Simulation summary

GFN1-xTB (tight binding) run on SnSi3 (P3m1) finished: cell volume per atom = 24.1 Å³/atom
MACE-MPA-0 (machine-learned potential) run on ordered Zr3Co2Ge0.5Si2.5 (No. 8) finished: incompressibility = 157 GPa